Compound	System	Theory	Remark	Shift in the hafnium 4f binding energy from its average in the interior of the monoclinic HfO₂ in the structure without the defect [eV]
amorphous SiO₂ with a monoclinic HfO₂(001) overlayer	Hf atom (bonded to 6 O at 2.00 to 2.25 Å; 2.3 Å from the defect's centre; 4.0 Å into the monoclinic HfO2 from the interface) at an O vacancy (charge +2; 5.9 Å into the monoclinic HfO2 from the interface) in a stack	r²SCAN ΔSCF on HSE06 geometries	atoms' shifts narrowly missed their lab check; one small model of the interface; the frozen core made Hf's shifts 21% too large in test molecules	0.56